Computed values

Ba3Sr4Au4 (Immm) was studied in r²SCAN (remark: metallic, and in good metals electrons carry most of the heat), where its ratio of bulk modulus to shear modulus equals 3.05, its v_l equals 2.43 km/s, its transverse acoustic velocity equals 1.16 km/s, its Debye-averaged speed of sound equals 1.31 km/s, its Θ_D equals 117 K and its minimum lattice thermal conductivity equals 0.24 W/(m·K).
Sc8C3S4F (R-3m) was studied in r²SCAN (remark: metallic, and in good metals electrons carry most of the heat), where its ratio of bulk modulus to shear modulus equals 1.36, its v_l equals 8.01 km/s, its transverse acoustic velocity equals 4.88 km/s, its Debye-averaged speed of sound equals 5.39 km/s, its Θ_D equals 648 K and its minimum lattice thermal conductivity equals 1.6 W/(m·K).